Computed values

4H-CSi, Os_Si, quasi-cubic (k) Si site, total magnetic moment 1 μB for q = +1 and 0 μB for q = 0, metastable configuration for q = 0 by r2SCAN meta-GGA (remark: this method missed its lab check) -> (0/+1) donor level above the valence band 0.83 eV, (0/+1) donor level below the conduction band 1.78 eV